Relaxed structures from a DFT study of the etch step (*O)2Si(OH)2 + H2O(g) → (*O)Si(OH)3 + *OH (H2O breaking the Si-O back bond, with a neighbouring group of the surface as the proton's relay; once the site has reacted with 1 H2O) on amorphous SiO2 with 1.4 free OH per nm²

They can include metastable forms, forms that only their symmetry keeps from distorting, and reference structures, such as a clean host or a free molecule. Many lattices were held, and may come from another functional. Learned potentials proposed many of the starting structures, and made any amorphous part.

A slab (12 H, 60 O and 29 Si atoms), relaxed in r2SCAN+rVV10 with the first 34 atoms held:
101
Lattice="12.0481 0 0 -0.1842 12.0409 0 0 0 25" pbc="T T F"
H 6.495 8.504 6
H 1.397 2.37 6.221
H 5.891 4.253 6.189
H 11.44 11.547 6.235
O 0.269 11.591 6.618
O 0.771 2.226 6.933
O 8.161 3.645 7.092
H 10.633 4.226 7.212
Si 6.606 3.958 7.436
Si 6.571 8.685 7.449
Si 0.771 0.764 7.654
O 7.192 10.182 7.744
H 2.94 4.14 7.884
Si 9.444 3.98 8.027
O 5.941 2.668 8.148
O 7.549 7.546 8.092
O 5.076 8.57 8.086
O 2.237 0.405 8.21
O 6.488 5.182 8.481
O 9.145 0.083 8.704
O 11.695 0.874 8.784
O 9.067 5.368 8.81
O 3.884 10.753 8.875
O 9.703 2.679 8.951
Si 7.654 6.183 8.968
Si 7.948 10.878 9.001
Si 3.326 0.06 9.347
Si 10.2 1.178 9.301
Si 4.285 9.267 9.312
O 8.806 9.659 9.647
O 2.968 8.441 9.835
O 6.863 11.426 10.101
O 5.329 9.28 10.562
O 2.308 11.819 10.685
Si 2.925 4.265 9.357
O 2.948 5.865 9.485
O 4.484 1.149 9.654
Si 5.337 2.523 9.658
O 4.307 3.711 9.994
O 1.707 3.583 10.225
O 7.362 6.449 10.53
Si 2.865 7.021 10.582
O 6.511 2.661 10.788
O 10.334 1.04 10.885
Si 9.226 9.527 11.227
O 1.445 6.813 11.339
O 4.179 7.015 11.55
O 10.678 10.098 11.634
O 9.06 3.17 11.704
O 9.068 8.008 11.718
Si 7.079 11.535 11.678
Si 1.312 3.257 11.786
O 11.75 3.042 11.925
Si 5.04 8.362 11.907
Si 10.363 2.213 12.005
Si 7.594 2.525 11.984
Si 7.759 7.08 11.961
O 8.154 10.409 12.047
O 7.9 0.923 12.096
Si 2.068 0.254 12.19
O 2.086 1.896 12.264
O 6.479 7.939 12.501
O 5.778 11.468 12.628
O 0.363 11.85 12.551
O 1.72 4.576 12.687
Si 1.245 6.142 12.805
O 4.111 9.211 12.907
O 8.142 5.965 13.041
Si 11.409 10.648 12.982
O 2.89 11.583 13.265
O 10.16 1.402 13.375
O 11.791 6.18 13.42
O 7.124 2.972 13.468
O 0.304 9.426 13.488
O 2.032 7.222 13.761
Si 3.593 10.291 13.984
O 10.279 11.13 14.106
Si 9.283 0.266 14.198
Si 6.093 11.65 14.243
Si 1.29 8.534 14.426
O 7.714 11.349 14.356
O 9.339 4.306 14.639
Si 8.655 5.788 14.572
O 6.084 1.092 14.848
Si 7.254 2.23 14.928
O 9.801 6.907 14.943
O 2.481 9.527 14.921
O 4.896 10.743 14.875
Si 11.384 6.592 14.954
O 8.676 1.426 15.265
H 10.041 4.217 15.301
O 0.243 7.852 15.488
O 7.445 5.999 15.618
H 6.929 5.198 15.793
O 11.708 5.28 15.877
O 6.946 3.265 16.127
H 9.444 2.35 16.763
H 7.693 3.357 16.757
H 11.836 5.409 16.82
O 9.376 3.08 17.404
H 9.47 2.673 18.271

A slab (12 H, 60 O and 29 Si atoms), relaxed in r2SCAN+rVV10 with the first 34 atoms held:
101
Lattice="12.0481 0 0 -0.1842 12.0409 0 0 0 25" pbc="T T F"
H 6.495 8.504 6
H 1.397 2.37 6.221
H 5.891 4.253 6.189
H 11.44 11.547 6.235
O 0.269 11.591 6.618
O 0.771 2.226 6.933
O 8.161 3.645 7.092
H 10.633 4.226 7.212
Si 6.606 3.958 7.436
Si 6.571 8.685 7.449
Si 0.771 0.764 7.654
O 7.192 10.182 7.744
H 2.94 4.14 7.884
Si 9.444 3.98 8.027
O 5.941 2.668 8.148
O 7.549 7.546 8.092
O 5.076 8.57 8.086
O 2.237 0.405 8.21
O 6.488 5.182 8.481
O 9.145 0.083 8.704
O 11.695 0.874 8.784
O 9.067 5.368 8.81
O 3.884 10.753 8.875
O 9.703 2.679 8.951
Si 7.654 6.183 8.968
Si 7.948 10.878 9.001
Si 3.326 0.06 9.347
Si 10.2 1.178 9.301
Si 4.285 9.267 9.312
O 8.806 9.659 9.647
O 2.968 8.441 9.835
O 6.863 11.426 10.101
O 5.329 9.28 10.562
O 2.308 11.819 10.685
Si 2.923 4.263 9.361
O 2.931 5.863 9.505
O 4.486 1.152 9.657
Si 5.343 2.527 9.667
O 4.31 3.717 9.992
O 1.71 3.567 10.224
O 7.327 6.475 10.511
Si 2.854 7.025 10.595
O 6.508 2.684 10.81
O 10.345 1.031 10.878
Si 9.23 9.54 11.228
O 1.438 6.821 11.368
O 4.171 7.027 11.561
O 9.078 3.163 11.704
O 9.061 8.015 11.714
O 10.685 10.082 11.657
Si 7.079 11.547 11.681
Si 1.318 3.245 11.788
O 11.758 3.032 11.931
Si 7.74 7.106 11.924
Si 5.034 8.373 11.913
Si 10.374 2.195 12.008
Si 7.609 2.529 11.998
O 8.153 10.413 12.045
O 7.906 0.932 12.072
Si 2.075 0.243 12.197
O 2.087 1.883 12.269
O 6.476 7.946 12.509
O 0.383 11.811 12.568
O 1.741 4.566 12.679
O 5.791 11.5 12.653
Si 1.264 6.128 12.832
O 4.132 9.225 12.927
O 8.137 5.942 12.951
Si 11.425 10.618 13.01
O 2.904 11.586 13.272
O 10.183 1.343 13.351
O 7.199 2.971 13.506
O 11.834 6.134 13.511
O 0.294 9.381 13.532
O 2.06 7.209 13.78
Si 3.608 10.305 14.005
O 10.305 11.09 14.147
Si 9.324 0.243 14.235
Si 6.12 11.682 14.271
Si 8.667 5.678 14.435
O 7.736 11.335 14.361
O 9.53 4.337 14.485
Si 1.309 8.508 14.46
O 9.809 6.987 14.803
O 6.158 1.119 14.91
O 2.493 9.526 14.93
O 4.907 10.777 14.892
Si 7.367 2.229 14.981
H 10.3 4.397 15.129
Si 11.513 6.451 15.097
O 8.756 1.398 15.282
O 7.55 5.973 15.547
H 9.452 7.604 15.462
O 0.292 7.796 15.541
H 7.121 5.174 15.908
O 11.376 5.253 16.068
O 7.178 3.313 16.158
H 7.999 3.493 16.694
H 10.133 4.548 17.112
O 9.344 4.125 17.533
H 9.696 3.594 18.252

A slab (12 H, 60 O and 29 Si atoms), relaxed in r2SCAN+rVV10 with the first 34 atoms held:
101
Lattice="12.0481 0 0 -0.1842 12.0409 0 0 0 25" pbc="T T F"
H 6.495 8.504 6
H 1.397 2.37 6.221
H 5.891 4.253 6.189
H 11.44 11.547 6.235
O 0.269 11.591 6.618
O 0.771 2.226 6.933
O 8.161 3.645 7.092
H 10.633 4.226 7.212
Si 6.606 3.958 7.436
Si 6.571 8.685 7.449
Si 0.771 0.764 7.654
O 7.192 10.182 7.744
H 2.94 4.14 7.884
Si 9.444 3.98 8.027
O 5.941 2.668 8.148
O 7.549 7.546 8.092
O 5.076 8.57 8.086
O 2.237 0.405 8.21
O 6.488 5.182 8.481
O 9.145 0.083 8.704
O 11.695 0.874 8.784
O 9.067 5.368 8.81
O 3.884 10.753 8.875
O 9.703 2.679 8.951
Si 7.654 6.183 8.968
Si 7.948 10.878 9.001
Si 3.326 0.06 9.347
Si 10.2 1.178 9.301
Si 4.285 9.267 9.312
O 8.806 9.659 9.647
O 2.968 8.441 9.835
O 6.863 11.426 10.101
O 5.329 9.28 10.562
O 2.308 11.819 10.685
Si 2.927 4.264 9.359
O 2.935 5.865 9.5
O 4.486 1.152 9.656
Si 5.346 2.526 9.668
O 4.313 3.717 9.991
O 1.71 3.573 10.218
O 7.342 6.504 10.511
Si 2.856 7.023 10.594
O 6.518 2.68 10.802
O 10.355 1.046 10.88
Si 9.222 9.542 11.233
O 1.451 6.807 11.384
O 4.172 7.03 11.561
O 9.08 3.175 11.711
O 10.683 10.068 11.651
Si 7.079 11.554 11.681
Si 1.33 3.253 11.785
O 9.049 8.02 11.801
O 11.767 3.054 11.935
Si 7.686 7.122 11.944
Si 5.004 8.394 11.913
Si 10.382 2.212 12.011
Si 7.61 2.531 12.003
O 8.147 10.413 12.041
O 7.921 0.932 12.063
Si 2.078 0.251 12.194
O 2.09 1.887 12.26
O 6.449 7.995 12.512
O 5.788 11.496 12.641
O 0.384 11.815 12.555
O 1.802 4.556 12.677
Si 1.325 6.115 12.857
O 4.08 9.248 12.899
O 8.003 5.968 13.007
Si 11.424 10.631 13.001
O 2.905 11.615 13.279
O 10.195 1.369 13.359
O 7.174 2.962 13.496
O 0.287 9.376 13.504
O 11.916 6.062 13.565
H 9.879 7.574 13.666
O 2.097 7.233 13.778
Si 3.602 10.325 14.002
O 10.298 11.107 14.12
Si 9.315 0.268 14.229
O 7.738 11.345 14.345
Si 6.12 11.674 14.262
Si 1.322 8.527 14.445
Si 8.608 5.799 14.481
O 9.851 7.081 14.512
O 9.37 4.398 14.603
O 6.13 1.105 14.889
O 2.483 9.558 14.927
O 4.915 10.756 14.878
Si 7.32 2.234 14.983
Si 11.451 6.533 15.08
H 10.141 4.475 15.238
O 8.729 1.42 15.264
O 0.301 7.827 15.517
O 7.572 6.237 15.611
O 11.117 5.464 16.149
O 7.015 3.246 16.179
H 7.78 5.885 16.498
H 7.764 3.646 16.658
H 9.828 5.074 17.203
O 8.928 4.838 17.556
H 9.007 4.803 18.514

A slab (12 H, 60 O and 29 Si atoms), relaxed in r2SCAN+rVV10 with the first 34 atoms held:
101
Lattice="12.0481 0 0 -0.1842 12.0409 0 0 0 25" pbc="T T F"
H 6.495 8.504 6
H 1.397 2.37 6.221
H 5.891 4.253 6.189
H 11.44 11.547 6.235
O 0.269 11.591 6.618
O 0.771 2.226 6.933
O 8.161 3.645 7.092
H 10.633 4.226 7.212
Si 6.606 3.958 7.436
Si 6.571 8.685 7.449
Si 0.771 0.764 7.654
O 7.192 10.182 7.744
H 2.94 4.14 7.884
Si 9.444 3.98 8.027
O 5.941 2.668 8.148
O 7.549 7.546 8.092
O 5.076 8.57 8.086
O 2.237 0.405 8.21
O 6.488 5.182 8.481
O 9.145 0.083 8.704
O 11.695 0.874 8.784
O 9.067 5.368 8.81
O 3.884 10.753 8.875
O 9.703 2.679 8.951
Si 7.654 6.183 8.968
Si 7.948 10.878 9.001
Si 3.326 0.06 9.347
Si 10.2 1.178 9.301
Si 4.285 9.267 9.312
O 8.806 9.659 9.647
O 2.968 8.441 9.835
O 6.863 11.426 10.101
O 5.329 9.28 10.562
O 2.308 11.819 10.685
Si 2.931 4.269 9.358
O 2.941 5.869 9.493
O 4.479 1.151 9.651
Si 5.338 2.521 9.657
O 4.314 3.715 9.992
O 1.713 3.591 10.226
O 7.389 6.475 10.527
Si 2.862 7.024 10.59
O 6.519 2.637 10.774
O 10.348 1.051 10.883
Si 9.223 9.548 11.228
O 1.443 6.81 11.362
O 4.178 7.018 11.555
O 10.675 10.128 11.62
O 9.051 3.167 11.696
Si 7.075 11.543 11.681
Si 1.316 3.263 11.783
O 9.089 8.037 11.78
O 11.752 3.068 11.912
Si 5.047 8.362 11.908
Si 10.367 2.23 12
Si 7.59 2.516 11.983
Si 7.769 7.075 11.973
O 8.138 10.404 12.049
O 7.932 0.916 12.095
Si 2.079 0.263 12.189
O 2.091 1.904 12.261
O 6.489 7.944 12.493
O 5.778 11.499 12.638
O 0.378 11.858 12.556
O 1.738 4.573 12.696
Si 1.271 6.136 12.833
O 4.116 9.217 12.902
O 8.252 6.001 13.032
Si 11.404 10.675 12.974
O 2.91 11.601 13.257
O 10.202 1.415 13.37
O 7.053 2.937 13.443
O 11.837 6.126 13.519
O 0.274 9.422 13.472
O 2.042 7.243 13.767
H 9.688 7.523 13.829
Si 3.607 10.306 13.975
O 10.265 11.143 14.088
Si 9.278 0.305 14.187
Si 6.098 11.664 14.26
O 9.251 4.277 14.398
Si 1.292 8.561 14.41
O 7.718 11.36 14.362
Si 8.404 5.665 14.672
O 9.754 7.08 14.7
O 6.066 1.088 14.897
Si 7.225 2.24 14.93
O 6.812 6.012 14.925
O 2.473 9.559 14.902
O 4.907 10.734 14.875
Si 11.379 6.621 15.006
H 9.69 3.867 15.148
O 8.664 1.478 15.207
O 0.248 7.882 15.479
H 6.441 5.712 15.758
O 6.9 3.254 16.135
O 11.333 5.523 16.16
O 8.743 5.516 16.412
H 7.611 3.819 16.475
H 10.418 5.402 16.519
H 8.379 6.226 16.952

A slab (12 H, 60 O and 29 Si atoms), relaxed in r2SCAN+rVV10 with the first 34 atoms held:
101
Lattice="12.0481 0 0 -0.1842 12.0409 0 0 0 25" pbc="T T F"
H 6.495 8.504 6
H 1.397 2.37 6.221
H 5.891 4.253 6.189
H 11.44 11.547 6.235
O 0.269 11.591 6.618
O 0.771 2.226 6.933
O 8.161 3.645 7.092
H 10.633 4.226 7.212
Si 6.606 3.958 7.436
Si 6.571 8.685 7.449
Si 0.771 0.764 7.654
O 7.192 10.182 7.744
H 2.94 4.14 7.884
Si 9.444 3.98 8.027
O 5.941 2.668 8.148
O 7.549 7.546 8.092
O 5.076 8.57 8.086
O 2.237 0.405 8.21
O 6.488 5.182 8.481
O 9.145 0.083 8.704
O 11.695 0.874 8.784
O 9.067 5.368 8.81
O 3.884 10.753 8.875
O 9.703 2.679 8.951
Si 7.654 6.183 8.968
Si 7.948 10.878 9.001
Si 3.326 0.06 9.347
Si 10.2 1.178 9.301
Si 4.285 9.267 9.312
O 8.806 9.659 9.647
O 2.968 8.441 9.835
O 6.863 11.426 10.101
O 5.329 9.28 10.562
O 2.308 11.819 10.685
Si 2.925 4.267 9.36
O 2.93 5.868 9.487
O 4.483 1.154 9.657
Si 5.343 2.528 9.666
O 4.311 3.719 9.991
O 1.712 3.588 10.237
O 7.38 6.449 10.537
Si 2.852 7.022 10.586
O 6.513 2.678 10.804
O 10.327 1.022 10.881
Si 9.244 9.524 11.227
O 1.436 6.812 11.357
O 4.168 7.017 11.55
O 9.071 3.163 11.725
O 10.713 10.025 11.665
Si 7.095 11.534 11.676
Si 1.308 3.257 11.793
O 9.046 8.005 11.776
O 11.747 3.03 11.916
Si 4.992 8.387 11.9
Si 10.367 2.189 12.007
Si 7.595 2.53 12.01
Si 7.688 7.101 11.977
O 8.209 10.442 12.037
O 7.883 0.928 12.1
Si 2.083 0.253 12.197
O 2.083 1.896 12.27
O 6.448 8.026 12.462
O 5.812 11.395 12.632
O 0.385 11.82 12.55
O 1.691 4.575 12.709
Si 1.257 6.153 12.836
O 4.038 9.235 12.866
Si 11.442 10.62 13.008
O 7.938 6.073 13.182
O 2.914 11.614 13.284
O 10.183 1.373 13.371
O 7.17 2.973 13.507
O 11.811 6.21 13.488
H 9.766 7.829 13.536
O 0.354 9.405 13.519
O 2.086 7.224 13.758
Si 3.619 10.312 13.988
O 10.316 11.116 14.121
Si 9.31 0.254 14.229
Si 6.14 11.581 14.246
O 7.76 11.295 14.37
O 9.951 7.766 14.489
Si 1.384 8.542 14.45
O 5.785 5.644 14.748
Si 7.304 6.19 14.715
O 6.084 1.026 14.809
Si 11.273 6.917 14.867
O 4.939 10.684 14.873
Si 7.233 2.169 14.957
H 5.66 4.73 15.023
O 2.537 9.553 14.952
O 8.674 1.418 15.241
O 7.242 7.728 15.218
H 8.089 8.19 15.208
O 0.387 7.849 15.546
O 8.21 5.235 15.683
H 9.15 5.423 15.861
O 10.824 5.812 15.978
O 6.793 3.133 16.155
H 7.375 3.921 16.255
H 11.434 5.604 16.69

A slab (12 H, 60 O and 29 Si atoms), relaxed in r2SCAN+rVV10 with the first 34 atoms held:
101
Lattice="12.0481 0 0 -0.1842 12.0409 0 0 0 25" pbc="T T F"
H 6.495 8.504 6
H 1.397 2.37 6.221
H 5.891 4.253 6.189
H 11.44 11.547 6.235
O 0.269 11.591 6.618
O 0.771 2.226 6.933
O 8.161 3.645 7.092
H 10.633 4.226 7.212
Si 6.606 3.958 7.436
Si 6.571 8.685 7.449
Si 0.771 0.764 7.654
O 7.192 10.182 7.744
H 2.94 4.14 7.884
Si 9.444 3.98 8.027
O 5.941 2.668 8.148
O 7.549 7.546 8.092
O 5.076 8.57 8.086
O 2.237 0.405 8.21
O 6.488 5.182 8.481
O 9.145 0.083 8.704
O 11.695 0.874 8.784
O 9.067 5.368 8.81
O 3.884 10.753 8.875
O 9.703 2.679 8.951
Si 7.654 6.183 8.968
Si 7.948 10.878 9.001
Si 3.326 0.06 9.347
Si 10.2 1.178 9.301
Si 4.285 9.267 9.312
O 8.806 9.659 9.647
O 2.968 8.441 9.835
O 6.863 11.426 10.101
O 5.329 9.28 10.562
O 2.308 11.819 10.685
Si 2.932 4.266 9.36
O 2.946 5.865 9.492
O 4.487 1.15 9.655
Si 5.343 2.522 9.66
O 4.319 3.715 9.997
O 1.719 3.575 10.226
O 7.364 6.449 10.534
Si 2.856 7.021 10.59
O 6.537 2.658 10.777
O 10.326 1.024 10.882
Si 9.242 9.538 11.224
O 1.44 6.806 11.352
O 4.18 7.016 11.549
O 10.69 10.106 11.633
O 9.077 8.014 11.705
Si 7.082 11.525 11.68
O 9.085 3.165 11.79
Si 1.331 3.254 11.79
O 11.764 3.026 11.917
Si 7.752 7.117 11.949
Si 5.026 8.37 11.905
Si 10.398 2.171 12.012
Si 7.592 2.501 11.995
O 8.16 10.402 12.046
O 7.919 0.91 12.086
Si 2.075 0.251 12.196
O 2.102 1.893 12.265
O 6.473 7.965 12.497
O 5.788 11.464 12.634
O 0.367 11.855 12.552
O 1.732 4.572 12.685
Si 1.248 6.138 12.83
O 4.096 9.215 12.898
Si 11.42 10.646 12.993
O 8.125 6.036 13.07
O 2.9 11.585 13.269
O 10.187 1.388 13.389
O 7.113 2.952 13.47
O 11.81 6.149 13.479
O 0.318 9.428 13.487
H 9.32 3.935 13.652
O 2.045 7.229 13.76
Si 3.59 10.287 13.992
O 10.278 11.122 14.107
Si 9.285 0.262 14.22
Si 6.101 11.628 14.255
Si 1.291 8.53 14.441
O 7.722 11.328 14.367
O 9.345 4.308 14.546
Si 8.719 5.808 14.556
O 6.075 1.06 14.868
O 2.484 9.529 14.928
O 4.91 10.705 14.874
Si 7.216 2.222 14.958
O 9.855 6.869 15.01
Si 11.457 6.528 15.059
O 8.659 1.444 15.232
O 0.26 7.861 15.502
O 7.507 5.836 15.651
H 10.251 2.689 15.832
H 7.028 4.172 16.068
H 11.543 4.451 16.067
O 11.858 5.386 16.095
O 11.133 2.81 16.22
O 6.866 3.216 16.15
H 7.432 6.597 16.232
H 11.052 2.518 17.133

A slab (12 H, 60 O and 29 Si atoms), relaxed in r2SCAN+rVV10 with the first 34 atoms held:
101
Lattice="12.0481 0 0 -0.1842 12.0409 0 0 0 25" pbc="T T F"
H 6.495 8.504 6
H 1.397 2.37 6.221
H 5.891 4.253 6.189
H 11.44 11.547 6.235
O 0.269 11.591 6.618
O 0.771 2.226 6.933
O 8.161 3.645 7.092
H 10.633 4.226 7.212
Si 6.606 3.958 7.436
Si 6.571 8.685 7.449
Si 0.771 0.764 7.654
O 7.192 10.182 7.744
H 2.94 4.14 7.884
Si 9.444 3.98 8.027
O 5.941 2.668 8.148
O 7.549 7.546 8.092
O 5.076 8.57 8.086
O 2.237 0.405 8.21
O 6.488 5.182 8.481
O 9.145 0.083 8.704
O 11.695 0.874 8.784
O 9.067 5.368 8.81
O 3.884 10.753 8.875
O 9.703 2.679 8.951
Si 7.654 6.183 8.968
Si 7.948 10.878 9.001
Si 3.326 0.06 9.347
Si 10.2 1.178 9.301
Si 4.285 9.267 9.312
O 8.806 9.659 9.647
O 2.968 8.441 9.835
O 6.863 11.426 10.101
O 5.329 9.28 10.562
O 2.308 11.819 10.685
Si 2.934 4.27 9.358
O 2.958 5.869 9.483
O 4.486 1.15 9.654
Si 5.341 2.521 9.659
O 4.315 3.712 9.997
O 1.716 3.591 10.228
O 7.364 6.444 10.532
Si 2.864 7.021 10.585
O 6.528 2.658 10.781
O 10.323 1.024 10.884
Si 9.233 9.532 11.226
O 1.441 6.806 11.334
O 4.179 7.016 11.55
O 10.68 10.106 11.632
O 9.072 8.009 11.71
Si 7.079 11.526 11.68
O 9.076 3.169 11.767
Si 1.32 3.263 11.787
O 11.755 3.033 11.91
Si 5.032 8.367 11.908
Si 10.385 2.183 12.005
Si 7.59 2.511 11.993
Si 7.755 7.097 11.956
O 8.154 10.402 12.047
O 7.908 0.916 12.098
Si 2.067 0.255 12.192
O 2.092 1.9 12.262
O 6.476 7.95 12.497
O 0.355 11.867 12.545
O 5.775 11.458 12.62
O 1.7 4.582 12.695
Si 1.228 6.155 12.811
O 4.096 9.214 12.898
Si 11.403 10.661 12.988
O 8.138 5.994 13.055
O 2.886 11.585 13.265
O 10.175 1.425 13.397
O 11.775 6.197 13.427
O 7.126 2.981 13.471
O 0.302 9.447 13.492
H 9.339 3.858 13.846
O 2.021 7.239 13.751
Si 3.584 10.288 13.987
O 10.263 11.15 14.095
Si 9.265 0.286 14.219
Si 6.083 11.635 14.24
Si 1.28 8.545 14.435
O 7.704 11.348 14.36
Si 8.664 5.839 14.583
O 9.419 4.371 14.66
O 6.035 1.082 14.815
Si 7.195 2.217 14.942
O 2.476 9.532 14.925
O 4.895 10.721 14.869
Si 11.396 6.595 14.99
O 9.808 6.931 14.968
O 8.631 1.459 15.23
O 0.239 7.87 15.492
H 11.445 4.523 15.704
O 7.485 5.965 15.667
H 6.949 5.163 15.79
O 11.777 5.378 15.995
O 6.861 3.273 16.103
H 9.506 3.692 16.618
H 7.578 3.375 16.786
O 9.084 3.595 17.485
H 9.229 4.439 17.926

A slab (12 H, 60 O and 29 Si atoms), relaxed in r2SCAN+rVV10 with the first 34 atoms held:
101
Lattice="12.0481 0 0 -0.1842 12.0409 0 0 0 25" pbc="T T F"
H 6.495 8.504 6
H 1.397 2.37 6.221
H 5.891 4.253 6.189
H 11.44 11.547 6.235
O 0.269 11.591 6.618
O 0.771 2.226 6.933
O 8.161 3.645 7.092
H 10.633 4.226 7.212
Si 6.606 3.958 7.436
Si 6.571 8.685 7.449
Si 0.771 0.764 7.654
O 7.192 10.182 7.744
H 2.94 4.14 7.884
Si 9.444 3.98 8.027
O 5.941 2.668 8.148
O 7.549 7.546 8.092
O 5.076 8.57 8.086
O 2.237 0.405 8.21
O 6.488 5.182 8.481
O 9.145 0.083 8.704
O 11.695 0.874 8.784
O 9.067 5.368 8.81
O 3.884 10.753 8.875
O 9.703 2.679 8.951
Si 7.654 6.183 8.968
Si 7.948 10.878 9.001
Si 3.326 0.06 9.347
Si 10.2 1.178 9.301
Si 4.285 9.267 9.312
O 8.806 9.659 9.647
O 2.968 8.441 9.835
O 6.863 11.426 10.101
O 5.329 9.28 10.562
O 2.308 11.819 10.685
Si 2.992 4.268 9.36
O 3.023 5.867 9.477
O 4.479 1.14 9.637
Si 5.362 2.482 9.655
O 4.373 3.701 10.012
O 1.765 3.602 10.218
O 7.347 6.441 10.532
Si 2.864 7.016 10.575
O 6.574 2.445 10.75
O 10.329 1.057 10.891
Si 9.209 9.499 11.217
O 1.425 6.782 11.286
O 4.161 7.02 11.566
O 10.659 10.098 11.552
O 9.038 3.152 11.692
O 9.063 7.979 11.708
Si 7.058 11.487 11.694
O 11.756 3.116 11.84
Si 1.329 3.293 11.767
Si 5.014 8.372 11.909
Si 10.396 2.26 11.986
Si 7.604 2.467 11.994
Si 7.734 7.084 11.961
O 8.09 10.323 12.042
Si 2.032 0.273 12.172
O 8.029 0.831 12.266
O 2.063 1.915 12.252
O 6.453 7.941 12.507
O 0.313 11.89 12.485
O 5.723 11.531 12.582
O 1.72 4.6 12.685
Si 1.207 6.163 12.779
O 4.07 9.236 12.877
Si 11.335 10.704 12.909
O 8.098 5.995 13.073
O 2.832 11.601 13.259
O 10.245 1.538 13.411
O 6.969 2.968 13.372
O 11.761 6.169 13.408
O 0.214 9.506 13.49
O 1.964 7.295 13.692
O 10.108 11.216 13.889
Si 9.097 0.358 13.98
Si 3.525 10.299 13.964
Si 6.007 11.664 14.23
O 7.603 11.33 14.347
Si 1.203 8.579 14.396
O 9.173 4.241 14.599
Si 8.652 5.76 14.574
O 5.939 1.102 14.809
O 4.833 10.725 14.846
Si 7.076 2.275 14.875
H 10.939 2.277 14.879
O 2.412 9.547 14.894
Si 11.416 6.542 14.989
O 9.813 6.818 14.987
O 8.514 1.499 15.052
H 9.769 3.849 15.262
O 0.184 7.884 15.452
O 7.419 5.864 15.644
O 11.19 2.788 15.679
H 11.737 4.441 15.831
H 6.971 6.699 15.795
H 6.888 4.209 16.02
O 11.89 5.389 15.996
O 6.708 3.254 16.074
H 10.983 2.232 16.435

A slab (12 H, 60 O and 29 Si atoms), relaxed in r2SCAN+rVV10 with the first 34 atoms held:
101
Lattice="12.0481 0 0 -0.1842 12.0409 0 0 0 25" pbc="T T F"
H 6.495 8.504 6
H 1.397 2.37 6.221
H 5.891 4.253 6.189
H 11.44 11.547 6.235
O 0.269 11.591 6.618
O 0.771 2.226 6.933
O 8.161 3.645 7.092
H 10.633 4.226 7.212
Si 6.606 3.958 7.436
Si 6.571 8.685 7.449
Si 0.771 0.764 7.654
O 7.192 10.182 7.744
H 2.94 4.14 7.884
Si 9.444 3.98 8.027
O 5.941 2.668 8.148
O 7.549 7.546 8.092
O 5.076 8.57 8.086
O 2.237 0.405 8.21
O 6.488 5.182 8.481
O 9.145 0.083 8.704
O 11.695 0.874 8.784
O 9.067 5.368 8.81
O 3.884 10.753 8.875
O 9.703 2.679 8.951
Si 7.654 6.183 8.968
Si 7.948 10.878 9.001
Si 3.326 0.06 9.347
Si 10.2 1.178 9.301
Si 4.285 9.267 9.312
O 8.806 9.659 9.647
O 2.968 8.441 9.835
O 6.863 11.426 10.101
O 5.329 9.28 10.562
O 2.308 11.819 10.685
Si 2.932 4.266 9.36
O 2.952 5.865 9.489
O 4.487 1.15 9.656
Si 5.344 2.523 9.663
O 4.316 3.713 9.997
O 1.717 3.581 10.229
O 7.355 6.451 10.529
Si 2.862 7.021 10.586
O 6.528 2.671 10.79
O 10.328 1.019 10.881
Si 9.235 9.532 11.227
O 1.443 6.807 11.342
O 4.179 7.018 11.552
O 10.684 10.096 11.642
O 9.069 8.008 11.707
Si 7.081 11.529 11.68
O 9.087 3.166 11.775
Si 1.324 3.254 11.79
O 11.76 3.021 11.921
Si 7.744 7.108 11.948
Si 5.028 8.372 11.908
Si 10.39 2.169 12.009
Si 7.597 2.51 11.999
O 8.157 10.403 12.046
O 7.913 0.918 12.078
Si 2.071 0.249 12.195
O 2.096 1.893 12.268
O 6.472 7.963 12.499
O 5.784 11.47 12.63
O 0.363 11.848 12.553
O 1.709 4.574 12.692
Si 1.239 6.146 12.817
O 4.097 9.218 12.901
O 8.106 6.002 13.049
Si 11.415 10.641 12.998
O 2.891 11.584 13.271
O 10.177 1.391 13.39
O 11.789 6.187 13.439
O 7.154 2.961 13.489
O 0.31 9.423 13.502
H 9.371 3.923 13.756
O 2.039 7.224 13.759
Si 3.591 10.29 13.994
O 10.285 11.125 14.118
Si 9.289 0.261 14.237
Si 6.099 11.642 14.251
Si 1.295 8.527 14.444
O 7.719 11.337 14.357
O 9.417 4.382 14.605
Si 8.677 5.846 14.556
O 6.08 1.083 14.852
O 9.807 6.954 14.941
O 2.485 9.525 14.931
O 4.902 10.729 14.874
Si 7.256 2.21 14.968
Si 11.391 6.585 14.997
O 8.676 1.426 15.262
O 0.262 7.84 15.505
H 11.201 4.557 15.749
H 6.926 5.203 15.72
O 7.516 5.975 15.676
O 11.688 5.352 16.009
O 6.923 3.278 16.113
H 7.604 3.495 16.798
H 8.411 5.279 17.458
O 8.555 4.416 17.874
H 9.51 4.329 17.963
